GeH2(NH2)2 + NH3 → GeH(NH2)3 + H2 (gas-phase protonolysis) / PW6B95-D3(BJ)//ωB97X-D3(BJ) / reaction enthalpy at 298 K -12.3 kJ/mol